With SevenNet-0 (machine-learned potential), we obtain for Mg2CdIn2SiO8 in Cm a polycrystalline shear modulus in the Voigt-Reuss-Hill approximation of 42.34 GPa, an E_Hill of 114.3 GPa, a Γ-point frequency of the computational cell's topmost phonon branch of 829.0 cm-1, a Poisson's ratio (Voigt–Reuss–Hill average) of 0.350, an aggregate compressional wave velocity VP of 5.938 km/s and a shear sound speed (polycrystalline) of 2.849 km/s.